GaRhTh (P31m) / r2SCAN / unit-cell parameter a 7.182 Å / c-axis lattice parameter 4.093 Å